TaVS [P21/c, No. 14] by r²SCAN => imaginary part of the dielectric constant due to interband transitions at 3 eV 20, imaginary part of the dielectric constant due to interband transitions at 5 eV 9.4